At the LDA level, Ir₂Pd (P3̄m1) shows a net magnetization of 0.00 Bohr magnetons per atom.

According to r²SCAN, NiTi₄Te₈ (P3m1) has a net magnetization of 0.00 Bohr magnetons per atom.

At the r2SCAN+rVV10 level, Cs₆Pb₅InBr₁₈ (P2₁) shows a net magnetization of 0.00 Bohr magnetons per atom.

According to r2SCAN+rVV10, Ac₅Sb₄F₃ (P1̄) has a net magnetization of 0.00 Bohr magnetons per atom.

According to r²SCAN, SrInNb₂O₆ (Fm3̄m) has a net magnetization of 0.00 Bohr magnetons per atom.

According to r2SCANh, Zn₄Ga₄Ti₄Sn₅SiO₃₀ (Amm2) has a net magnetization of 0.00 Bohr magnetons per atom.

At the r2SCANh level, MgCdAuI5 (C2/m) shows a net magnetization of 0.00 Bohr magnetons per atom.

According to r²SCAN, Sc₂ZnTe (Cmcm) (remark: the magnetic order is undecided) has a net magnetization of 0.11 Bohr magnetons per atom.

According to r²SCAN, Pd2GeSi (Pmc21) has a net magnetization of 0.00 Bohr magnetons per atom.

According to r2SCAN+D4, BiAl₂O₃F₃ (Pnma) has a net magnetization of 0.00 Bohr magnetons per atom.

According to r2SCAN+rVV10, Rb₂SiTe₃ (C2/m) has a net magnetization of 0.00 Bohr magnetons per atom.

At the r²SCAN level, CaSi₇N₁₀ (Pc) shows a net magnetization of 0.00 Bohr magnetons per atom.

According to HSE, Cu₃Zn₂SbO₆ (C2/m) has a net magnetization of 0.00 Bohr magnetons per atom.

According to r²SCAN, SrLaPt6P2 (P4/nmm) has a net magnetization of 0.00 Bohr magnetons per atom.

According to r²SCAN, Hf₂ZrPbB₅ (Cmcm) has a net magnetization of 0.00 Bohr magnetons per atom.

According to r²SCAN, Tc₂Ga₃Si (P4mm) (remark: the magnetic order is undecided) has a net magnetization of 0.10 Bohr magnetons per atom.

At the r2SCAN+rVV10 level, LiMg₂AgAs₂ (I4̄2d) shows a net magnetization of 0.00 Bohr magnetons per atom.

At the r²SCAN level, Li₂HfN₂ (P3̄m1) shows a net magnetization of 0.00 Bohr magnetons per atom.

According to r²SCAN, Tb₂CdS₄ (Pnma) (remark: 4f moments left out) has a net magnetization of 0.00 Bohr magnetons per atom.

At the r2SCAN+U level, Al₃VO₆ (P1) shows a net magnetization of 0.00 Bohr magnetons per atom.

At the r²SCAN level, Ca3ZnO (Pm-3m) shows a net magnetization of 0.00 Bohr magnetons per atom.

According to r²SCAN, vanadium antimonate (C2/c) has a net magnetization of 0.00 Bohr magnetons per atom.

At the r2SCAN0 level, Ba₇Ca₈SnO₁₆ (Pmn2₁) shows a net magnetization of 0.00 Bohr magnetons per atom.

According to r²SCAN, plumbic oxide (P1̄) has a net magnetization of 0.00 Bohr magnetons per atom.

At the r2SCAN+rVV10 level, Mg₅Te₄S (I4̄m2) shows a net magnetization of 0.00 Bohr magnetons per atom.

At the r²SCAN level, ZnHfTa₂O₈ (C2/c) shows a net magnetization of 0.00 Bohr magnetons per atom.

At the r²SCAN level, CaHfSb₂ (R3̄m) shows a net magnetization of 0.00 Bohr magnetons per atom.

At the r²SCAN level, LiBaSrMg₂AlN₄ (P2₁/m) shows a net magnetization of 0.00 Bohr magnetons per atom.

According to r²SCAN, CoGaSn (F4̄3m) has a net magnetization of 0.00 Bohr magnetons per atom.

At the r²SCAN level, Ti₄Ta₂Sn₃C₄ (P6̄m2) shows a net magnetization of 0.00 Bohr magnetons per atom.

At the r2SCAN+rVV10 level, CsRbW₃Tc₃Sb₃Se₃ (P2₁/m) shows a net magnetization of 0.00 Bohr magnetons per atom.

According to r²SCAN, Ruddlesden-Popper Sr₃Fe₂O₆ has a net magnetization of 0.00 Bohr magnetons per atom.